RbAlO₂ [Fd3̄m, No. 227] | HSE06 hybrid DFT | calculated smallest valence-to-conduction band separation at the same k-point 5.07 eV | D_calc 3.70 g/cm^3 | signed distance to the hull of all other phases (positive above) 19 meV per atom
claudetite II (As₂O₃) | HSE06 hybrid DFT | calculated electronic band gap 5.15 eV [experiment: band gap = 4.0 eV (monoclinic)]
ZrTiTlC [P3̄m1, No. 164] | anisotropic Eliashberg theory in PBEsol | superconducting critical temperature T_c (anisotropic Migdal–Eliashberg) 0.0 K
La₃Ge [Pm3̄m, No. 221] | r2SCAN meta-GGA | heat of formation -0.45 eV/atom